## ZnInGaO4 (space group R3m), Sb on In's site, in the growth that favours it most, with chemical potentials relative to the elements of -0.29 eV for Sb and -1.38 eV for In
r2SCAN with HSE06 band edges results
remark: not checked against measurements
formation energy with Fermi level at valence band top (charge +2): -4.51 eV
formation energy with Fermi level in mid gap: -1.48 eV

## wurtzite CdSe (space group P6_3mc, hexagonal), Br_Se, in the growth that favours it most, with chemical potentials relative to the elements of -1.57 eV for Br and -1.45 eV for Se
r2SCAN+rVV10 with HSE06 band edges results
remark: not checked against measurements
formation energy with Fermi level at valence band top (charge +1): -1.06 eV
formation energy with Fermi level in mid gap: -0.27 eV

## α-Si3N4, Al_i, in the growth that favours it most, with chemical potentials relative to the elements of -1.03 eV for Al
r2SCAN with HSE06 band edges results
remark: a lower state may be missing; not checked against measurements
formation energy with Fermi level at valence band top (charge +2): -0.54 eV
formation energy with Fermi level at valence band top (charge -2): 14.11 eV
formation energy with Fermi level at valence band top (charge -3): 19.13 eV

## 4H-SiC, Ga_C, on the 2b site with 4 Si neighbours at a mean 1.88 Å, in the growth that favours it most, with chemical potentials relative to the elements of 0 eV for Ga and -0.59 eV for C
r2SCAN with HSE06 band edges results
remark: not converged with the cell's size; the defect may not keep this charge in a larger cell; an unsure finite-size correction; not checked against measurements
formation energy with Fermi level at valence band top (charge +5): 4.74 eV
formation energy with Fermi level at valence band top (charge +4): 4.22 eV